Calculated properties

- Si(100)-(2×1), with one F on each dimer atom, etch step Cl2(g) → Cl (on a further Si and a further Si) + Cl (on the site's own Si), with the surface's Si-Si parted (the first reaction of Cl2 near the Si-Si back bond of (*Si)2SiF2; once the site has reacted with 1 F2), 1.18 nm² cell: r2SCAN+rVV10 (remark: not checked against measurements) E_ads of the reactant (negative if bound) -0.23 eV, E(product) − E(separated reactants) -1.38 eV
- adsorbate-free α-Al₂O₃(0001) surface, reaction BCl3 → BCl2* + Cl* (dissociative adsorption), surface cell area 1.37 nm²: RPBE//r2SCAN+rVV10 (remark: not checked against measurements) reactant adsorption energy (negative if bound) -0.97 eV
- InF₃(011̄2) slab, ligand transfer F* + Ga(CH3)3 → CH3* + GaF(CH3)2, which hands CH3 to a top In atom (originally bonded to 6 F), surface unit cell of 1.17 nm²: r2SCAN+rVV10 (remark: not checked against measurements; a ligand has nearly transferred in the adsorbed state) reactant adsorption energy before reaction (negative means binding) -1.39 eV
- GaAs(110), with one OH on each top Ga and one H on each top As, reaction O-H* + InMe3 → O-InMe2* + CH4 (first ligand exchange), 1.35 nm² cell: r2SCAN+rVV10 (remark: not checked against measurements) reactant adsorption energy (negative if bound) -1.12 eV, reaction energy with both reactants and products at infinite separation -1.76 eV, product-complex energy relative to the separated reactants (products adsorbed, not yet desorbed) -1.96 eV, desorption energy of the volatile product 0.19 eV
- amorphous SiO2 with 4.1 F per nm², ligand transfer F* + SiCl3(CH3) → Cl* + SiFCl2(CH3), which hands Cl to a top Si atom (originally bonded to 3 O and 1 F), 1.45 nm² cell: HSE06-D3(BJ)//r2SCAN+rVV10 (remark: not checked against measurements; one patch of a glass that a learned potential made; the surface is metastable, as it has a lower form) reactant adsorption energy before reaction (negative means binding) -0.59 eV, energy of the separated products relative to the separated reactants 0.05 eV, final-state energy before desorption, relative to the separated reactants -0.22 eV, energy to desorb the gaseous product 0.27 eV
- clean GaN(11-20), reaction C3H8(g) → CH(CH3)2* + H* (dissociative adsorption; CH(CH3)2 goes to the Ga atom and H to the N atom) at two bonded surface atoms (bare Ga and bare N), 1.14 nm² cell: r2SCAN+rVV10 (remark: not checked against measurements) E_ads before reaction (negative = bound) -0.52 eV, energy of reaction from isolated reactants to product -0.89 eV
- m-HfO₂(1̄11) fluorinated to 18.3 F per nm², ligand transfer F* + SiBr4 → Br* + SiFBr3, which hands Br to a top Hf atom (originally bonded to 5 F and 3 O), surface unit cell of 1.31 nm²: ωB97M-V//r2SCAN+rVV10 (remark: not checked against measurements; the starting site has a lower form; the surface is metastable, as it has a lower form) reactant adsorption energy before reaction (negative means binding) -0.56 eV, final-state energy before desorption, relative to the separated reactants -0.01 eV, ΔE_rxn (separated reactants → separated products, lowest-energy surface configuration found) -0.12 eV
- 2×1-reconstructed Ge(100) with OH and H sharing each dimer and no alternation of the OH side along the row, reaction O-H* + AlMe3 → O-AlMe2* + CH4 (first ligand exchange), surface cell area 1.28 nm²: r2SCAN+rVV10 (remark: not checked against measurements) reactant adsorption energy (negative if bound) -1.51 eV, reaction energy with both reactants and products at infinite separation -2.51 eV, best-site reaction energy including product desorption, from separated reactants to separated products (best of the sites found) -2.60 eV, product-complex energy relative to the separated reactants (products adsorbed, not yet desorbed) -2.71 eV, desorption energy of the volatile product 0.19 eV
- (011̄2) surface of α-AlF₃ at its hexacoordinate site, ligand transfer F* + AlCl(CH3)2 → CH3* + AlFCl(CH3), which hands CH3 to a top Al atom (originally bonded to 6 F; already with 1 CH3 in place of as many F), surface unit cell of 1.92 nm²: HSE06-D3(BJ)//r2SCAN+rVV10 (remark: not checked against measurements) reactant adsorption energy before reaction (negative means binding) -2.10 eV, final-state energy before desorption, relative to the separated reactants -0.44 eV, ΔE_rxn (separated reactants → separated products, lowest-energy surface configuration found) 1.07 eV
- otherwise H-covered diamond(111), reaction H2O(g) → OH* + H* (dissociative adsorption) at two neighbouring top atoms (bare C and bare C), 0.88 nm² cell: rev-vdW-DF2//r2SCAN+rVV10 (remark: not checked against measurements; a structure isn't fully relaxed; its electronic state is in doubt) reactant adsorption energy (negative if bound) -0.34 eV, energy of the product relative to the separated reactants -3.44 eV
- bare zinc-blende ZnS(110), etch step HCl(g) → Cl (on 1 Zn) + H (on 1 S), with the surface's Zn-S parted (HCl splitting its H-Cl bond, starting over Zn and S), 1.22 nm² supercell: HSE06-D3(BJ)//r2SCAN+rVV10 (remark: not checked against measurements) E_ads of the reactant (negative if bound) -0.59 eV, E(product) − E(separated reactants) -0.21 eV, reaction energy of the same dissociation, from separated reactants to the lowest product found (bonding may differ from the equation) -0.53 eV
- β-Si₃N₄(0001) facet functionalized with F at 6.0/nm² and NH at 6.0/nm², ligand transfer F* + SiHCl(CH3)2 → Cl* + SiHF(CH3)2, which hands Cl to a top Si atom (originally bonded to 3 N and 1 F), surface unit cell of 1.50 nm²: HSE06-D3(BJ)//r2SCAN+rVV10 (remark: not checked against measurements) reactant adsorption energy before reaction (negative means binding) -0.60 eV, energy of the separated products relative to the separated reactants 0.18 eV, final-state energy before desorption, relative to the separated reactants -0.31 eV, energy to desorb the gaseous product 0.50 eV
- bare rutile SnO2(110), ligand transfer O* + COF2 → O-COF* + F*, which hands F to a top Sn atom (originally bonded to 5 O), 1.29 nm² cell: ωB97M-V//r2SCAN+rVV10 (remark: not checked against measurements; sensitive to the slab's thickness) reactant adsorption energy before reaction (negative means binding) -1.79 eV, E(product) − E(separated reactants) -2.70 eV
- Si0.5Ge0.5(100)-(2×1), with one H on each dimer atom, etch step (*Ge)2(*SiH)Ge• + IF5(g) → (*Ge)2(*SiH)GeF + IF4(g) (the dangling bond taking F from IF5), 1.22 nm² cell: r2SCAN+rVV10 (remark: not checked against measurements; one random arrangement of the alloy) E_ads of the reactant (negative if bound) -0.34 eV